We ran r²SCAN on Mg₃Sb₂ (space group P-3m1) (+1.5% uniaxial strain along [0001], other dimensions held) and found that its energy relative to the unstrained cell is 1.546 meV/atom and its uniaxial stress, positive in tension is 1.258 GPa.
When CaSr₂BaSe₄ (space group Cmmm) (+1.5% biaxial strain in the (010) plane, other dimensions held) is calculated with r²SCAN, the energy relative to the unstrained cell is 4.807 meV/atom and the mean in-plane stress, positive in tension is 1.585 GPa.
When Al₅ScN₆ (space group P3m1) (-1.5% biaxial strain in the (0001) plane) is calculated with GGA-PBEsol, the energy relative to the unstrained cell is 6.282 meV/atom and the mean in-plane stress, positive in tension is -6.091 GPa.
We ran GGA-PBEsol on K₂GeCl₆ (space group I4/m) (+1.5% shear strain between [100] and [001]) and found that its energy relative to the unstrained cell is 0.116 meV/atom and its shear stress is 0.102 GPa.
We ran PET-OMAD-S (machine-learned potential) on Ni3Sn (space group P63/mmc) (+1.6% biaxial strain in the (0001) plane, other dimensions held) and found that its energy relative to the unstrained cell is 7.460 meV/atom and its mean in-plane stress, positive in tension is 5.919 GPa.
We ran r2SCAN50+SOC on Ag₂BaBr₈ (space group I422) (-1% uniaxial strain along [110]) (remark: doubtful: it relaxed to a cell whose proportions differ from the given one's by over 8%) and found that its energy relative to the unstrained cell is 0.234 meV/atom and its uniaxial stress, positive in tension is -0.222 GPa.
When YK₂O₆I (space group Fm-3m) (+3% biaxial strain in the (001) plane) is calculated with r²SCAN, the energy relative to the unstrained cell is 21.40 meV/atom and the mean in-plane stress, positive in tension is 7.556 GPa.
When fluorite CaF₂ (+3.38% shear strain between [001] and [110]) is calculated with r²SCAN, the energy relative to the unstrained cell is 1.684 meV/atom and the shear stress is 1.187 GPa.
When L10 AuCu (space group P4/mmm) (+1% uniaxial strain along [100]) is calculated with r²SCAN (remark: doubtful), the energy relative to the unstrained cell is 0.406 meV/atom.
We ran r²SCAN on delafossite AlAgO₂ (space group R-3m) (+3% shear strain between [0001] and [11-20]) and found that its energy relative to the unstrained cell is 0.539 meV/atom and its shear stress is 0.525 GPa.
We ran PET-OMat-S (machine-learned potential) on Y2C electride (space group R-3m) (+4.5% shear strain between [11-20] and [1-100]) and found that its energy relative to the unstrained cell is 6.766 meV/atom and its shear stress is 2.056 GPa.
When AlGa₃As₂Sb₂ (space group R3m) (-2% uniaxial strain along [1-100]) is calculated with r²SCAN, the energy relative to the unstrained cell is 3.118 meV/atom and the uniaxial stress, positive in tension is -1.941 GPa.
We ran PET-OMAD-S (machine-learned potential) on Al₂GaInO₆ (space group R-3) (+0.5% uniaxial strain along [0001]) and found that its energy relative to the unstrained cell is 0.210 meV/atom and its uniaxial stress, positive in tension is 1.233 GPa.
When PbSn₂Ca₃Te₆ (space group C2/m) (-0.5% biaxial strain in the (001) plane) is calculated with GGA-PBEsol, the energy relative to the unstrained cell is 0.439 meV/atom and the mean in-plane stress, positive in tension is -0.447 GPa.
When brookite TiO₂ (space group Pbca) (+2.25% shear strain between [100] and [001]) is calculated with rigid-ion Morse (force field), the energy relative to the unstrained cell is 1.986 meV/atom and the shear stress is 2.602 GPa.
When Zn₂MgO₃ (space group I4/mmm) (-1.6% biaxial strain in the (001) plane) is calculated with rigid-ion Morse (force field), the energy relative to the unstrained cell is 5.442 meV/atom and the mean in-plane stress, positive in tension is -6.177 GPa.